Sc2Fe17C3 in R-3m, No. 166, +2.4% strain along the [0001] axis, no transverse cell relaxation
functional: revPBE
calculated band gap: 0.0 eV

GeSi2O6 in C2, No. 5
functional: PET-OMAD-S (machine-learned potential)
volume: 13 Å³/atom

Al2GaP3 in Cc, No. 9, (001) plane strained biaxially by +1.5%
functional: HSE06@PBE
calculated smallest direct gap: 2.615 eV

La2SSe2 in P-6m2, No. 187
functional: MACE-MPA-0 (machine-learned potential)
elastic constant C44: 7.27 GPa
Poisson's ratio (Hill average): 0.376
longitudinal speed of sound in a polycrystal: 3.873 km/s
transverse speed of sound in a polycrystal: 1.724 km/s
elastic Debye temperature: 177.3 K

hexagonal WSi2 in P6222, No. 180, (0001) plane strained biaxially by -3.6%
functional: PBE
lowest optical phonon at the zone centre (negative if imaginary): 151.9 cm⁻¹

MgZnO2 in P1, Cm order with 58% unlike pairs
functional: MACE-MPA-0+D3(BJ) (machine-learned potential)
energy relative to the Pmn21 order: -1.155 meV/atom

InAlNSb in Pm, No. 6, (001) plane strained biaxially by +1.6%
functional: PBE+D3(BJ)
longest distance from N to its first shell of neighbours: 1.939 Å
strain normal to the (001) plane: -1.573 %

Ga3N2Sb in P3m1, No. 156
functional: RPBE
calculated band gap: 0.0 eV

CsOs2S6 in Fd-3m, No. 227
functional: PET-OMat-S (machine-learned potential)
longitudinal speed of sound in a polycrystal: 4.532 km/s
transverse speed of sound in a polycrystal: 2.491 km/s
elastic Debye temperature: 281.6 K

chalcopyrite ZnGeP2 in I-42d, +1.5% uniaxial strain along [001], other dimensions held
functional: HSE06@PBE
calculated band gap: 1.9 eV
experimental value: unstrained ZnGeP2 (chalcopyrite, I-42d): band gap 2.2 eV (0 K, direct)

NbWMo2 in Cmm2, No. 35, under uniaxial strain of -1.5% in the [100] direction
functional: PBE
calculated band gap: 0.0 eV

Al2GaBNAs3 in Amm2
functional: SevenNet-0 (machine-learned potential)
volume: 18 Å³/atom